{"compound": "RuN3F2(100) slab", "space_group": "#12", "method": "r2SCAN+rVV10", "surface formation energy [J/m^2]": 0.15}
{"compound": "Ga2BiSb(116) slab", "space_group": "#122", "method": "r2SCAN+rVV10", "surface formation energy [J/m^2]": 0.65}
{"compound": "LS2 (Li2Si2O5)", "space_group": "#39", "system": "(010) facet", "method": "r²SCAN", "surface formation energy [J/m^2]": 0.45}
{"compound": "KBaBiNbO6(110) slab", "space_group": "#216", "method": "r²SCAN", "surface formation energy [J/m^2]": 0.57}
{"compound": "Mg4Cd2SeS5(11-21) slab", "space_group": "#156", "method": "r²SCAN", "surface formation energy [J/m^2]": 0.61}
{"compound": "Fe9Sn", "space_group": "P4/m", "system": "(210) surface", "method": "r²SCAN", "surface formation energy [J/m^2]": 1.98}
{"compound": "Cr2AlB2(111) slab", "space_group": "#65", "method": "r²SCAN", "surface formation energy [J/m^2]": 2.40}
{"compound": "Li4Mo3CrSi4B4P16(10-17) slab", "space_group": "#160", "system": "NSP calculation", "method": "r²SCAN", "remark": "may be polar", "surface formation energy [J/m^2]": 1.20}
{"compound": "NaPd3Hg5(0001) slab", "space_group": "#191", "method": "r²SCAN", "surface formation energy [J/m^2]": 0.42}
{"compound": "CuPS(10-10) slab", "space_group": "#144", "method": "r2SCAN+rVV10", "surface formation energy [J/m^2]": 0.65}
{"compound": "K5InSe4(211) slab", "space_group": "#61", "method": "r2SCAN+rVV10", "remark": "perhaps lowered by a distortion", "surface formation energy [J/m^2]": 0.32}
{"compound": "Pb3MoO6(410) slab", "space_group": "#62", "method": "r²SCAN", "surface formation energy [J/m^2]": 0.31}